Calculated properties

Hf3Ta3Si4 (Amm2), +1% uniaxial strain along [100]
functional: PBEsol
calculated energy band gap: 0.00 eV

C52H46O4 (P-1, #2)
functional: r2SCAN+rVV10
remark: doubtful: the cell isn't fully relaxed
average electron effective mass: 8.55 m0